Ru$_7$IrO$_{16}$ (001) surface (Immm, No. 71), top layer Ru$_2$O$_4$, then RuIrO$_4$ | r2SCAN | vacuum work function 4.58 eV